Calculated properties

Q: What does r2SCAN+rVV10 give for an antiparallel bilayer of SnSe2 with its upper layer shifted 1/6 of the cell's long diagonal from AbC CbA stacking (at -2% biaxial strain, sites lettered from the bottom, anions in capitals, AbC AcB is at 1/3) (remark: not checked against measurements)?
A: The stacking energy ΔE_stack relative to the AbC AcB registry is 50.55 meV per unit cell, the vertical distance between the nearest atomic planes of adjacent layers is 3.590 Å and the change in electrostatic potential from the bottom vacuum to the top vacuum is 3.8 mV.

Task: estimate the RPBE//r2SCAN+rVV10 result for the ligand transfer O* + PCl3 → O-PCl2* + Cl*, which hands Cl to a top Ga atom (originally bonded to 3 O) on β-Ga2O3 (010), clean surface (1.37 nm² supercell) (remark: not checked against measurements; the surface is metastable, as it has a lower form).
Answer: initial-state adsorption energy E_ads (negative values indicate binding) 0.07 eV and reaction energy ΔE_r from the isolated reactants to the product -1.94 eV

Q: What does HISS give for a Ga monovacancy neighboring an As substitutional on N in GaN (total magnetic moment 0 μB for q = -1 and 1 μB for q = -2) (remark: the same atoms are lower as another defect; a lower electronic state was found; one charge is never the lowest (negative U); such values missed their lab check)?
A: The full width at half maximum of the emission band at 0 K for hole capture at charge -2 is 0.32 eV.

Task: estimate the ωB97M-V//ωB97X-D3(BJ) result for the gas-phase dissociation Ge(CH2SiMe3)Cl3 → GeCl3 + CH2SiMe3 (remark: not checked against measurements).
Answer: bond strength (BDE, 0 K) 3.43 eV